We ran ωB97X-D3(BJ) on gaseous Nb(CF3)Cl4 (name: tetrachloro(trifluoromethyl)niobium) and found that its Nb–C distance is 2.246 Å, its shortest centre–ligand Nb–Cl bond distance is 2.240 Å, its longest Nb(center)–Cl(ligand) distance is 2.277 Å, its C-Nb-Cl bond angle (min.) is 81 deg, its widest angle at niobium between Nb–C and Nb–Cl bonds is 124 deg and its Cl-Nb-Cl bond angle (min.) is 95 deg.

We ran ωB97X-D3(BJ) on the reactant complex of the gas-phase ligand exchange NbH3Cp2 + Al(CH3)3 → NbH3(CH3)Cp + Al(CH3)2Cp (singlet) and found that its interatomic distance R(Nb-C) for the bond cleaved during the reaction is 2.37 Å, its Mayer bond order of the Nb–C bond broken in the reaction is 2.17, its interatomic distance R(Al-C) for the bond cleaved during the reaction is 1.98 Å, its Mayer bond order of the Al–C bond broken in the reaction is 1.05, its Nb–C distance (bond formed in the reaction) is 4.00 Å and its niobium-carbon bond order from Mayer analysis for the bond that the reaction forms is 0.00.